hydroxylated α-cristobalite SiO2(101) (single silanols, 4.9 OH/nm²), band of the O-H stretch of weakly hydrogen-bonded OH bonded to Si (the higher in wavenumber of 2 such; one mode per cell) at the reacting site before the step Ga-O-H* + HfCl4 → Ga-O-HfCl3* + HCl (earlier: GaMe3 binds at O-H and loses Me as CH4, then H2O replaces the grafted group's Me with OH, releasing CH4 (twice)), cell covering 1.6 square nanometres
functional: r²SCAN+rVV10
remark: such values missed their lab check in r2SCAN+rVV10
harmonic wavenumber: 3769 cm-1
harmonic wavenumber with D in place of H: 2745 cm-1